Calculated properties

At the r2SCAN level, GaMg6LiO8 (space group Fm-3m, No. 225) shows an enthalpy of formation of -2.8 eV atom⁻¹. At the HSE06+D3 level, BiK3O3 (space group I-43m, No. 217) shows an enthalpy of formation of -1.5 eV atom⁻¹. At the r2SCAN level, MgK2F4 (space group I4/mmm, No. 139) shows an enthalpy of formation of -3.4 eV atom⁻¹. According to r2SCAN, NiTbGe (space group Pnma, No. 62) has an enthalpy of formation of -0.8 eV atom⁻¹. According to PBEsol, Ti2HfC2 (space group R-3m, No. 166) has an enthalpy of formation of -0.8 eV atom⁻¹. According to r2SCAN+U, TiV2O7 (space group Pa-3) has an enthalpy of formation of -2.6 eV atom⁻¹. At the r2SCAN+D4 level, ZrH16F32N16O48Xe15 (space group Cm, No. 8) shows an enthalpy of formation of -0.6 eV atom⁻¹. According to r2SCAN, ordered CdSe0.5S0.5 (space group Pna21, No. 33) has an enthalpy of formation of -0.8 eV atom⁻¹. According to r2SCAN, Y2C electride has an enthalpy of formation of -0.4 eV atom⁻¹. According to r2SCAN, Fe2CoB2 (space group P4/mbm) has an enthalpy of formation of -0.2 eV atom⁻¹. At the HSE06 level, Ge2SiO6 (space group P42/mnm, No. 136) shows an enthalpy of formation of -2.0 eV atom⁻¹. According to r2SCAN, Zn15TcO16 (space group Cm) has an enthalpy of formation of -1.5 eV atom⁻¹. According to r2SCAN, Co3Fe2Mn (space group P4/mmm, No. 123) has an enthalpy of formation of -0.2 eV atom⁻¹. At the r2SCAN level, CaHfO3 (space group R-3) shows an enthalpy of formation of -3.6 eV atom⁻¹. As measured, CaHfO3 (Pnma) has a formation enthalpy of -433 kcal/mol, or -3.755 eV/atom (298 K). According to r2SCAN, Ga23InZn24O24N24 (space group Cm, No. 8) has an enthalpy of formation of -1.1 eV atom⁻¹. According to r2SCAN, Pr2ZnBi4 (space group P-4m2) has an enthalpy of formation of -0.7 eV atom⁻¹. At the r2SCAN+rVV10 level, Bi2Sb2Te3 (space group R-3m, No. 166) shows an enthalpy of formation of -0.1 eV atom⁻¹. At the r2SCAN0 level, Mg15BiSi8O32 (space group R-3m, No. 166) shows an enthalpy of formation of -2.9 eV atom⁻¹. At the r2SCAN level, Ho4PdGa12 (space group Im-3m) shows an enthalpy of formation of -0.6 eV atom⁻¹. At the r2SCAN level, CuPtNb6 (space group Pm-3, No. 200) shows an enthalpy of formation of -0.2 eV atom⁻¹. At the r2SCAN level, CdRh15Y16 (space group Fm-3m, No. 225) shows an enthalpy of formation of -0.8 eV atom⁻¹. At the r2SCAN+rVV10 level, Hg8TcAs7P8 (space group P1, No. 1) shows an enthalpy of formation of 0.1 eV atom⁻¹. At the r2SCAN level, AlLaSr (space group P63/mmc, No. 194) shows an enthalpy of formation of -0.2 eV atom⁻¹. According to r2SCAN, GaFe3Si2 (space group P6/mmm, No. 191) has an enthalpy of formation of -0.2 eV atom⁻¹. At the r2SCAN level, Mg3Pt5 (space group Cmmm) shows an enthalpy of formation of -0.8 eV atom⁻¹. According to r2SCAN, O3-RhNaO2 has an enthalpy of formation of -1.4 eV atom⁻¹. At the r2SCAN level, GaCo4Fe7 (space group C2/m, No. 12) shows an enthalpy of formation of -0.2 eV atom⁻¹. According to r2SCAN+rVV10, In2LiI3 (space group Pnma, No. 62) has an enthalpy of formation of -0.8 eV atom⁻¹. According to r2SCAN+rVV10, GaMg2SbN4 (space group Pmn21, No. 31) has an enthalpy of formation of -0.6 eV atom⁻¹. According to r2SCAN, Sc2La2O (space group P4/mmm, No. 123) has an enthalpy of formation of -1.3 eV atom⁻¹. At the r2SCANh level, BaSr15Ge16O48 (space group Fm-3m) shows an enthalpy of formation of -2.4 eV atom⁻¹. According to r2SCAN+D4, GaSe2 (space group P-1, No. 2) has an enthalpy of formation of -0.5 eV atom⁻¹.